Calculated properties

| Crystal | Space group | Case | Method | Remark | Result |
|---|---|---|---|---|---|
| NbFeB | P-62m | - | r2SCAN | doubtful | spin polarisation in the vicinity of the Fermi level 67.20 %; largest local magnetic moment (spin contribution) 0.800 μ_B |
| VSSe | P3m1 | - | r2SCAN | - | spin polarisation in the vicinity of the Fermi level 28.70 % |
| LiCo2O4 | P2/m | +1.5% strain along [010], no Poisson relaxation | PBE | - | spin polarisation in the vicinity of the Fermi level -88.33 %; largest local magnetic moment (spin contribution) 0.443 μ_B; uniaxial tensile stress (negative in compression) 4.698 GPa |
| CrNb3S6 | P6322 | +1.5% biaxial strain in the (10-10) plane, other dimensions held | PBEsol | - | spin polarisation in the vicinity of the Fermi level 61.48 %; largest local magnetic moment (spin contribution) 2.555 μ_B; avg. in-plane stress (+ = tension) 3.141 GPa |
| VS2 | - | sheet, on the lattice of VSe2 | vdW-DF | - | spin polarisation in the vicinity of the Fermi level 98.14 %; largest local magnetic moment (spin contribution) 1.202 μ_B |
| MgNiFe4O8 | R3m | +3.38% shear strain between [11-20] and [0001] | PBE | - | spin polarisation in the vicinity of the Fermi level -12.25 %; largest local magnetic moment (spin contribution) 3.859 μ_B; shear stress τ 1.584 GPa |
| vanadium(IV) telluride | - | two-dimensional crystal, biaxial strain ε∥ = +3% | LDA | - | spin polarisation in the vicinity of the Fermi level -14.90 %; largest local magnetic moment (spin contribution) 0.324 μ_B; average in-plane stress σ2D (+ tensile, − compressive) 2.167 N/m |
| ordered FeSe0.75Te0.25 | Pmm2 | - | PBEsol | doubtful | spin polarisation in the vicinity of the Fermi level -29.20 % |
| GaVO2Se2 | P-6m2 | - | LDA | - | spin polarisation in the vicinity of the Fermi level -31.49 %; largest local magnetic moment (spin contribution) 0.431 μ_B |
| VSnSe4 | P-3m1 | -2.4% biaxial strain in the (0001) plane | PBE+D3(BJ) | - | spin polarisation in the vicinity of the Fermi level 60.44 %; largest local magnetic moment (spin contribution) 1.187 μ_B; strain energy 9.641 meV per atom; avg. in-plane stress (+ = tension) -2.943 GPa |
| TiNbCo4 | F-43m | - | PBEsol | - | spin polarisation in the vicinity of the Fermi level -1.28 % |
| Ti3Co3Ge2Si | P-62m | +1% biaxial strain in the (0001) plane | PBEsol | - | spin polarisation in the vicinity of the Fermi level 8.25 %; largest local magnetic moment (spin contribution) 0.228 μ_B; strain energy 1.477 meV per atom; avg. in-plane stress (+ = tension) 2.015 GPa |
| CaCu5-type lanthanum pentanickel | - | - | vdW-DF | doubtful: the smearing may have much effect on the result | spin polarisation in the vicinity of the Fermi level -23.06 %; largest local magnetic moment (spin contribution) 0.247 μ_B |
| MnFePd6 | Fm-3m | - | PBEsol | doubtful | spin polarisation in the vicinity of the Fermi level -23.21 % |
| SrCaRu2O6 | P4/mmm | 8 GPa | r2SCAN | - | spin polarisation in the vicinity of the Fermi level -78.04 % |
| KLaNbRuO6 | F-43m | [111] axis strained uniaxially by +3% | PBEsol | doubtful | spin polarisation in the vicinity of the Fermi level -51.30 % |
| Ni2In-type Mn2Sn | - | - | PBE | doubtful | spin polarisation in the vicinity of the Fermi level -5.33 % |
| CaRuO2Se | P4/mmm | - | PBE | doubtful | spin polarisation in the vicinity of the Fermi level 17.30 %; largest local magnetic moment (spin contribution) 0.382 μ_B |
| VTa2NbO8 | Pm | - | r2SCAN | - | spin polarisation in the vicinity of the Fermi level 39.55 %; largest local magnetic moment (spin contribution) 1.982 μ_B |
| EuSnNP | P3m1 | - | r2SCAN | doubtful | spin polarisation in the vicinity of the Fermi level 72.91 % |
| TaVO4 | Cmmm | 5 GPa | PBE | - | spin polarisation in the vicinity of the Fermi level 89.11 %; largest local magnetic moment (spin contribution) 1.964 μ_B |
| Cr2Ni3Zn | P4/mmm | - | PBEsol | - | spin polarisation in the vicinity of the Fermi level 3.98 % |
| CoRuPt2Ni4 | Pmmm | - | LDA | - | spin polarisation in the vicinity of the Fermi level -27.19 %; largest local magnetic moment (spin contribution) 1.529 μ_B |
| KCuCrN2 | P-4m2 | on the lattice of KCuWN2 | PBE | - | spin polarisation in the vicinity of the Fermi level 99.89 %; largest local magnetic moment (spin contribution) 2.175 μ_B |
| Co3Te4 | Fd-3m | - | PBE | doubtful | spin polarisation in the vicinity of the Fermi level -11.84 %; largest local magnetic moment (spin contribution) 0.343 μ_B |
| MgFeO3 | R-3 | +2% (0001) biaxial strain, out-of-plane dimension fixed | PBE | - | spin polarisation in the vicinity of the Fermi level -100 %; largest local magnetic moment (spin contribution) 1.631 μ_B; strain energy 10.08 meV per atom; avg. in-plane stress (+ = tension) 7.846 GPa |
| Mo3Co | Pm-3n | - | PBEsol | - | spin polarisation in the vicinity of the Fermi level -23.11 %; largest local magnetic moment (spin contribution) 1.042 μ_B |
| Sr2RuNbO6 | P4/mmm | +2% strain along [110], no Poisson relaxation | PW91 | doubtful | spin polarisation in the vicinity of the Fermi level -52.12 % |
| CrSn2 | P6422 | - | r2SCAN | not the ground state; doubtful | spin polarisation in the vicinity of the Fermi level -5.79 % |
| Sr2RuFeO6 | P4/mmm | - | PBE | doubtful | spin polarisation in the vicinity of the Fermi level 23.87 % |
| SrNdV2O5 | P4/mmm | - | r2SCAN+rVV10 | - | spin polarisation in the vicinity of the Fermi level 83.06 %; largest local magnetic moment (spin contribution) 2.809 μ_B |
| HfNi5 | F-43m | [110] axis strained uniaxially by +3% | SCAN | doubtful | spin polarisation in the vicinity of the Fermi level -48.53 %; largest local magnetic moment (spin contribution) 0.838 μ_B |